{"formula": "nitrogen-on-oxygen substitutional defect in InGaZnO4 (amorphous, low density, 5.53 g/cm³)", "case": "O site originally coordinated by Ga (1.88 Å) and three Zn (1.96, 2.03, 2.12 Å), E_F at the CBM, referenced to ½N2 and ½O2", "xc": "HSE06 (relaxed in HSE06)", "remark": "a learned potential made the glass; not checked against measurements, and a related check on crystals missed; one site in one model", "defect formation energy E^f[X^q] for q = -1 [eV]": 3.46}
{"formula": "adsorbed CC(O)O on Mo(110)", "xc": "r2SCAN+rVV10//rev-vdW-DF2", "remark": "the same calculation in rev-vdW-DF2 missed its lab check", "formation energy referenced to gas-phase CH4, H2O and H2 [eV]": 2.01}
{"formula": "NH2 adsorbed on Ru(0001) precovered with 1.3 chd per nm²", "case": "1.59 nm² cell, chd: 1,3-cyclohexadiene", "xc": "rev-vdW-DF2", "remark": "this method missed its lab check on clean surfaces; the search may have missed a lower arrangement of the layer", "formation energy w.r.t. NH3(g) + H2(g) [eV]": -0.62}
{"formula": "CH3N(ads) on IrSi(011) (b < a < c setting) with outermost Si layer", "xc": "RPBE//rev-vdW-DF2", "remark": "the same calculation in rev-vdW-DF2 missed its lab check", "formation energy referenced to gas-phase CH4, NH3 and H2 [eV]": 2.06}
{"formula": "Al(CH3)2(ads) on Al3Ti(110) with Al termination", "xc": "optB88-vdW//rev-vdW-DF2", "remark": "the same calculation in rev-vdW-DF2 missed its lab check; some starts fell apart, so it may be short-lived", "formation energy referenced to solid Al and gas-phase CH4 and H2 [eV]": 0.34}
{"formula": "adsorbed RhH(CO)3 on Rh(111)", "xc": "rev-vdW-DF2", "remark": "this method missed its lab check", "formation energy referenced to solid Rh and gas-phase CH4, H2O and H2 [eV]": 3.21}
{"formula": "single Cl-for-O substitution in amorphous-phase Ga2O3", "case": "site: O, original coordination: 3 Ga (1.81, 1.89, 1.90 Å), Fermi level: CBM, reference states: ½Cl2 and ½O2", "xc": "DD-PBE0", "remark": "a learned potential made the glass; not checked against measurements; one site in one model", "defect formation energy E^f[X^q] for q = +1 [eV]": 3.96}
{"formula": "one N atom replacing one O atom in amorphous Ga-Zn oxide (Ga:Zn atomic ratio 1:5)", "case": "site: O, original coordination: 2 Zn (1.88, 1.90 Å) + 1 Ga (1.98 Å), Fermi level: CBM, reference states: ½N2 and ½O2", "xc": "DFT-r2SCAN", "remark": "a learned potential made the glass; not checked against measurements, and a related check on crystals missed; a single hole may be bound too weakly; one site in one model", "defect formation energy E^f[X^q] for q = 0 [eV]": 4.50}
{"formula": "F_O defect in a-In-Ga-Zn-O with a cation ratio of In:Ga:Zn = 3:1:2", "case": "O site with bond lengths of 1.96, 2.05 Å (O–Zn) and 2.11, 2.31 Å (O–In) before defect formation, ε_F at the CBM, μ = ½E(F2) and ½E(O2)", "xc": "DFT-HSE06", "remark": "a learned potential made the glass; not checked against measurements; one site in one model", "defect formation energy E^f[X^q] for q = +1 [eV]": -1.44, "defect formation energy E^f[X^q] for q = -1 [eV]": 0.43}
{"formula": "interstitial O in amorphous In-Ga-Zn-O with an In:Ga:Zn atomic ratio of 4:1:1", "case": "at a site where it rests at charge 0 as a peroxide ion, with O bonded to In at 2.12 Å, Ga at 2.18 Å, and O bonded to Zn at 1.97 Å, In at 2.12 Å, Fermi level at the conduction band minimum, against ½O2", "xc": "DFT-r2SCAN", "remark": "a learned potential made the glass; not checked against measurements, and a related check on crystals missed; one site in one model; includes a lasting rearrangement of the glass", "defect formation energy E^f[X^q] for q = 0 [eV]": 0.87, "defect formation energy E^f[X^q] for q = -2 [eV]": -1.03}
{"formula": "MeCp adsorbed on Sc/Si-terminated ScSi(010) (axes c < a < b)", "xc": "r2SCAN+rVV10//rev-vdW-DF2", "remark": "the same calculation in rev-vdW-DF2 missed its lab check", "formation energy w.r.t. CH4(g) + H2(g) [eV]": 5.01}
{"formula": "interstitial hydrogen near the interfaces of a HfO2/SiO2 bilayer dielectric on Si(001)", "case": "0.2 Å into the Si from interface 1, the upper (001) face of Si against SiO2, bonded to 2 Si at charge +1, bonded to 1 Si at charge -1, Fermi level at the VBM of Si, against H2 molecules", "xc": "DFT-HSE06", "remark": "one site in one model; not checked against measurements", "E^f (q = +1) [eV]": 0.21, "E^f (q = 0) [eV]": 0.92, "E^f (q = -1) [eV]": 1.85}
{"formula": "Ir(cyclo[C(CHCH3)CHCHCHCH])(chd) adsorbed on Ir(111)", "case": "chd: 1,3-cyclohexadiene", "xc": "rev-vdW-DF2", "remark": "this method missed its lab check", "formation energy referenced to solid Ir and gas-phase CH4 and H2 [eV]": 10.42}
{"formula": "SiF3/MoSi2(112) adsorption system (tetragonal phase, Si-terminated, 7.3 Si/nm² preadsorbed)", "case": "slab area 1.24 × 10⁻¹⁴ cm² per cell", "xc": "r2SCAN+rVV10//rev-vdW-DF2", "remark": "the same calculation in rev-vdW-DF2 missed its lab check on clean surfaces; the surface itself rearranges; the layer rearranges into a lower form than its reference; the search may have missed a lower arrangement of the layer", "formation energy referenced to gas-phase HF, SiH4 and H2 [eV]": -4.99, "adsorption energy difference from the bare surface (positive if weaker) [eV]": -0.05}
{"formula": "CH3CHCH adsorbed on Ni-terminated δ-Ni2Si(100) (axes b < a < c)", "xc": "rev-vdW-DF2", "remark": "this method missed its lab check", "formation energy w.r.t. CH4(g) + H2(g) [eV]": 2.19}
{"formula": "one N atom replacing one O atom in amorphous In-Ga oxide (In:Ga atomic ratio 1:1)", "case": "site: O, original coordination: 2 Ga (1.84, 1.86 Å) + 1 In (2.08 Å), Fermi level: CBM, reference states: ½N2 and ½O2", "xc": "DFT-HSE06", "remark": "a learned potential made the glass; not checked against measurements, and a related check on crystals missed; a single hole may be bound too weakly; one site in one model", "defect formation energy E^f[X^q] for q = 0 [eV]": 4.61}